Ni_4 on clean TiC(100), minimum-energy configuration found, non-reacted with the surface / RPBE (remark: the same calculation in r2SCAN+rVV10 missed its lab check) / energy released per atom when isolated adatoms aggregate into the cluster (positive if exothermic): 0.60 eV / energy required to detach a single atom from the cluster onto the bare surface as an isolated adatom: 1.17 eV / energy per atom relative to the bulk metal: 0.71 eV / energy released per atom on forming the adsorbed cluster from free gas-phase atoms (positive if exothermic): 3.43 eV / energy to split into supported clusters of 2 and 2 atoms: 1.13 eV
cluster of 6 Sn atoms on Rh(111), minimum-energy configuration found, non-reacted with the surface / r2SCAN+rVV10 (remark: this method missed its lab check; a larger cell may hold a lower, longer shape; the program warned about an electronic state; the slab's magnetism may be an artefact) / energy released per atom when isolated adatoms aggregate into the cluster (positive if exothermic): 0.08 eV / energy required to detach a single atom from the cluster onto the bare surface as an isolated adatom: 0.02 eV / energy released per atom on forming the adsorbed cluster from free gas-phase atoms (positive if exothermic): 5.00 eV / energy to split into supported clusters of 4 and 2 atoms: 0.01 eV / energy to split into supported clusters of 3 and 3 atoms: 0.02 eV
2-atom W nanocluster on the hydroxylated α-Al₂O₃(0001) surface carrying 15.3 bridging OH per nm², minimum-energy configuration found, non-reacted with the surface / rev-vdW-DF2 (remark: the same calculation in r2SCAN+rVV10 missed its lab check; may include a change of the surface itself; the intact adatom is only metastable; rests on an intact structure that is metastable against reacting with the surface) / energy released per atom when isolated adatoms aggregate into the cluster (positive if exothermic): 2.10 eV / energy required to detach a single atom from the cluster onto the bare surface as an isolated adatom: 4.21 eV
cluster of 3 bismuth atoms on a bare (101̄0)-oriented wurtzite ZnO substrate, minimum-energy configuration found, non-reacted with the surface / r2SCAN+rVV10 (remark: this method missed its lab check) / energy released per atom when isolated adatoms aggregate into the cluster (positive if exothermic): 0.75 eV / energy required to detach a single atom from the cluster onto the bare surface as an isolated adatom: 0.95 eV / energy released per atom on forming the adsorbed cluster from free gas-phase atoms (positive if exothermic): 2.31 eV
6-atom Nb cluster on CH₃-covered Si(111) with full coverage of one CH₃ on each top-layer Si atom, minimum-energy configuration found, non-reacted with the surface / rev-vdW-DF2 (remark: the same calculation in r2SCAN+rVV10 missed its lab check; an atom lies within the surface; may include a change of the surface itself; includes the cost of raising sunken adatoms to the surface; rests on an intact structure that is metastable against reacting with the surface) / energy released per atom when isolated adatoms aggregate into the cluster (positive if exothermic): 1.28 eV / energy required to detach a single atom from the cluster onto the bare surface as an isolated adatom: 2.34 eV
a 5-atom Ta cluster on bare GaN(10-10), lowest form found, unreacted with the surface / rev-vdW-DF2 (remark: the same calculation in r2SCAN+rVV10 missed its lab check; the intact adatom is only metastable; a larger cell may hold a lower, longer shape; rests on an intact structure that is metastable against reacting with the surface) / energy released per atom when isolated adatoms aggregate into the cluster (positive if exothermic): 0.29 eV / energy required to detach a single atom from the cluster onto the bare surface as an isolated adatom: 0.42 eV
Re_6 on clean RuAl(110), minimum-energy configuration found, non-reacted with the surface / r2SCAN+rVV10 (remark: this method missed its lab check; the program warned about an electronic state; the slab's magnetism may be an artefact) / energy released per atom when isolated adatoms aggregate into the cluster (positive if exothermic): 0.88 eV / energy required to detach a single atom from the cluster onto the bare surface as an isolated adatom: 1.39 eV / energy per atom relative to the bulk metal: 1.45 eV / energy released per atom on forming the adsorbed cluster from free gas-phase atoms (positive if exothermic): 6.51 eV / energy to split into supported clusters of 4 and 2 atoms: 1.57 eV / energy to split into supported clusters of 3 and 3 atoms: 2.56 eV
a 6-atom Au cluster on monolayer MoTe2, lowest form found, unreacted with the surface / rev-vdW-DF2 (remark: the same calculation in r2SCAN+rVV10 missed its lab check; the flat form isn't level) / energy released per atom when isolated adatoms aggregate into the cluster (positive if exothermic): 1.07 eV / energy per atom relative to the bulk metal: 1.03 eV / energy released per atom on forming the adsorbed cluster from free gas-phase atoms (positive if exothermic): 2.34 eV / energy to split into supported clusters of 4 and 2 atoms: 1.50 eV / energy to split into supported clusters of 3 and 3 atoms: 2.16 eV
Mg_2 on β-Si₃N₄(101̄0) (4.5 NH₂ nm⁻² and 4.5 NH nm⁻²), minimum-energy configuration found, non-reacted with the surface / HSE06+D3(BJ)//r2SCAN+rVV10 (remark: the same calculation in r2SCAN+rVV10 missed its lab check) / energy released per atom when isolated adatoms aggregate into the cluster (positive if exothermic): 0.10 eV / energy required to detach a single atom from the cluster onto the bare surface as an isolated adatom: 0.20 eV / energy released per atom on forming the adsorbed cluster from free gas-phase atoms (positive if exothermic): 0.61 eV
Mo_2 adsorbed on the (2×1) O/W(110) surface with 0.50 ML O in triply coordinated sites, lowest-energy isomer located, incl. any surface reaction / RPBE (remark: the same calculation in r2SCAN+rVV10 missed its lab check; it reacts with the surface, and a lower structure may well be missing) / energy released per atom when isolated adatoms aggregate into the cluster (positive if exothermic): 1.10 eV / energy per atom relative to the bulk metal: 0.74 eV
Zn_4 on clean ZrN(100), minimum-energy configuration found, non-reacted with the surface / RPBE (remark: the same calculation in r2SCAN+rVV10 missed its lab check; the program warned about an electronic state) / energy released per atom when isolated adatoms aggregate into the cluster (positive if exothermic): 0.21 eV / energy required to detach a single atom from the cluster onto the bare surface as an isolated adatom: 0.34 eV / energy per atom relative to the bulk metal: 0.40 eV / energy released per atom on forming the adsorbed cluster from free gas-phase atoms (positive if exothermic): 0.34 eV / energy to split into supported clusters of 2 and 2 atoms: 0.48 eV
a 3-atom Re cluster on α-cristobalite SiO2(101) with 4.9 single silanols per nm², lowest form found, unreacted with the surface / r2SCAN+rVV10 (remark: this method missed its lab check; may include a change of the surface itself; rests on an intact structure that is metastable against reacting with the surface; the flat form isn't level) / energy released per atom when isolated adatoms aggregate into the cluster (positive if exothermic): 2.48 eV / energy required to detach a single atom from the cluster onto the bare surface as an isolated adatom: 3.84 eV / energy per atom relative to the bulk metal: 5.05 eV / energy released per atom on forming the adsorbed cluster from free gas-phase atoms (positive if exothermic): 2.91 eV
a 5-atom Fe cluster on monolayer MoSe2, lowest form found, unreacted with the surface / GGA-PBEsol (remark: the same calculation in r2SCAN+rVV10 missed its lab check; the flat form isn't level) / energy released per atom when isolated adatoms aggregate into the cluster (positive if exothermic): 0.95 eV / energy per atom relative to the bulk metal: 2.30 eV / energy released per atom on forming the adsorbed cluster from free gas-phase atoms (positive if exothermic): 3.36 eV
a 3-atom Bi cluster on Mo(110), with half a layer of O in threefold hollows (2×1), lowest form found, unreacted with the surface / RPBE (remark: the same calculation in r2SCAN+rVV10 missed its lab check) / energy released per atom when isolated adatoms aggregate into the cluster (positive if exothermic): -0.05 eV / energy required to detach a single atom from the cluster onto the bare surface as an isolated adatom: -0.10 eV / energy released per atom on forming the adsorbed cluster from free gas-phase atoms (positive if exothermic): 2.19 eV
cluster of 6 Pd atoms on Al(111), minimum-energy configuration found, non-reacted with the surface / GGA-PBEsol (remark: the same calculation in r2SCAN+rVV10 missed its lab check; a larger cell may hold a lower, longer shape; rests on an intact structure that is metastable against reacting with the surface) / energy released per atom when isolated adatoms aggregate into the cluster (positive if exothermic): 0.25 eV / energy required to detach a single atom from the cluster onto the bare surface as an isolated adatom: 0.37 eV / energy per atom relative to the bulk metal: -0.48 eV / energy released per atom on forming the adsorbed cluster from free gas-phase atoms (positive if exothermic): 4.92 eV / energy to split into supported clusters of 4 and 2 atoms: 0.51 eV / energy to split into supported clusters of 3 and 3 atoms: 0.48 eV
Ni 2-atom cluster supported on TiN(111) with a complete F layer occupying the next layer of N sites, minimum-energy configuration found, non-reacted with the surface / RPBE (remark: the same calculation in r2SCAN+rVV10 missed its lab check; rests on an intact structure that is metastable against reacting with the surface; an idealized termination) / energy released per atom when isolated adatoms aggregate into the cluster (positive if exothermic): 0.49 eV / energy required to detach a single atom from the cluster onto the bare surface as an isolated adatom: 0.97 eV / energy per atom relative to the bulk metal: 2.83 eV / energy released per atom on forming the adsorbed cluster from free gas-phase atoms (positive if exothermic): 1.30 eV